Compound	Method	Remark	First-neighbour Mo distance at the step foot [angstrom]	Bader atomic charge at the step foot [e]	Hirshfeld spin moment, absolute value, at the step's foot [μ_B]
single Mo adatom at a close-packed Mo(110) step with Ta occupying half of the edge sites in alternation	r2SCAN+rVV10	the slab's magnetism may be an artefact; the added element's arrangement is assumed	2.39	-0.19	0.00